According to transition-state theory on rev-vdW-DF2//r2SCAN+rVV10 (no better than guessing on published processes), the initial uptake of (1,3-cyclohexadiene)(p-cymene)ruthenium after the inhibitor acetylacetone (enol) (100 Pa; a layer with a one-molecule gap in each cell wherever it stays) on clean Ru(0001) surface versus an a-SiO2 surface with 4.1 OH groups per nm² (gas-phase precursor at a pressure of 10 Pa) (remark: this method missed its lab check on sticking probabilities; first steps on ideal surfaces, not a film's selectivity; one patch of a glass that a learned potential made; the limits are for a further step that takes 1 s or no time; the slab has a lower form; this approach missed its lab check on selectivity; uptake on Ru(0001) is rough; uptake on SiO2 may be too low) has a lower limit of the common logarithm of the Ru(0001)-to-SiO2 uptake-rate ratio at 150 °C of -2.7, a lower limit of the common logarithm of the Ru(0001)-to-SiO2 uptake-rate ratio at 250 °C of -2.2, a lower limit of the common logarithm of the Ru(0001)-to-SiO2 uptake-rate ratio at 350 °C of -1.8, an upper end of the range of log10(rate on Ru(0001) / rate on SiO2) for uptake at 150 °C of 4.0, an upper end of the range of log10(rate on Ru(0001) / rate on SiO2) for uptake at 250 °C of 5.8 and an upper end of the range of log10(rate on Ru(0001) / rate on SiO2) for uptake at 350 °C of 6.3.